formula  case  method  remark  singlet–triplet electronic energy gap (E_S − E_T) [eV]
gaseous RuCl3⁺  triplet, cation of: ruthenium trichloride  B2GP-PLYP-D3(BJ)//ωB97X-D3(BJ)  the singlet is spin-contaminated, so the true gap is probably about twice this  0.40
gaseous NiCpH  name: (cyclopentadienyl)hydridonickel  B2GP-PLYP-D3(BJ)//ωB97X-D3(BJ)  the singlet is spin-contaminated, so the true gap is probably about twice this  0.43
gaseous RuMeCl2⁻  triplet, anion of: dichloro(methyl)ruthenium  PBE0-D3(BJ)//ωB97X-D3(BJ)  the singlet is spin-contaminated, so the true gap is probably about twice this  0.37
gaseous Fe(CO)3(CNMe)  name: tricarbonyl(methyl isocyanide)iron  ωB97M-V//ωB97X-D3(BJ)  a ground state's spin is unsure  0.44
gaseous Ni(OAc)⁻  triplet, anion of: (acetato)nickel  r²SCAN-D4//ωB97X-D3(BJ)  the singlet is spin-contaminated, so the true gap is probably about twice this; a ground state's spin is unsure  0.23
gaseous Mo(NtBu)Br⁻  triplet, anion of: bromo(tert-butylimido)molybdenum  ωB97M-V//ωB97X-D3(BJ)  the singlet is spin-contaminated, so the true gap is probably about twice this  0.43
gaseous ReCl5  name: rhenium pentachloride  r²SCAN-D4//ωB97X-D3(BJ)  the singlet is spin-contaminated, so the true gap is probably about twice this  0.28
gaseous NHF⁻  triplet, in loosely held pieces, anion of: fluorohydridonitrogen  B2GP-PLYP-D3(BJ)//ωB97X-D3(BJ)  -  0.47
gaseous Te2  name: ditellurium  r²SCAN-D4//ωB97X-D3(BJ)  the singlet is spin-contaminated, so the true gap is probably about twice this  0.21
gaseous Si2  name: disilicon  ωB97M-V//ωB97X-D3(BJ)  the singlet is spin-contaminated, so the true gap is probably about twice this  0.28
gaseous CuS⁺  triplet, cation of: copper monosulfide  ωB97M-V//ωB97X-D3(BJ)  the singlet is spin-contaminated, so the true gap is probably about twice this  0.42
gaseous IrCl3(OH)⁻  triplet, anion of: trichloro(hydroxo)iridium  ωB97M-V//ωB97X-D3(BJ)  the singlet is spin-contaminated, so the true gap is probably about twice this  0.30